Calculated properties

Compound	System	Theory	Quadrupole coupling eQVzz/h of ⁶⁷Zn [MHz]	Net spin on the atom (in its Voronoi cell) [electrons]
ZnO	carbon-for-oxygen substitution, charge -1, spin 1/2, about C1 symmetry, nucleus: Zn with 1 C at 1.95 Å and 3 O at 1.99 to 2.03 Å, 1.95 Å from the atom with the most spin	DD-PBE0 on HSE06 geometries	-19.7	0.050